We ran DFT (PBEsol) on LaTl5Te4 (space group C2/m, monoclinic) (remark: without LO-TO splitting) and found that its highest Γ-point phonon frequency is 128 1/cm.
When In6Al7 (space group R-3m) is calculated with PET-MAD-S 1.6 (machine-learned potential) (remark: without LO-TO splitting), the highest Γ-point phonon frequency is 352 1/cm.
We ran EAM (force field) on Ag2Cu5 (space group I4/mmm, tetragonal) (remark: without LO-TO splitting) and found that its highest Γ-point phonon frequency is 248 1/cm.
When Ti5WZn2 (space group I4/mmm, tetragonal) is calculated with DFT (PBEsol) (remark: without LO-TO splitting), the highest Γ-point phonon frequency is 262 1/cm.
We ran PET-MAD-S 1.6 (machine-learned potential) on BaY4In5 (space group P4/mmm, tetragonal) (remark: without LO-TO splitting) and found that its highest Γ-point phonon frequency is 139 1/cm.
When ZrS2I2 (space group P-1, triclinic) is calculated with PET-OMAD-S+D3(BJ) (machine-learned potential) (remark: without LO-TO splitting), the highest Γ-point phonon frequency is 531 1/cm.
When Pb2Sn2S3Se (space group R-3m, rhombohedral) is calculated with DFT (PBEsol) (remark: without LO-TO splitting), the highest Γ-point phonon frequency is 230 1/cm.
We ran SevenNet-0 (machine-learned potential) on NbCoGe (space group F-43m, cubic) (remark: without LO-TO splitting) and found that its highest Γ-point phonon frequency is 204 1/cm.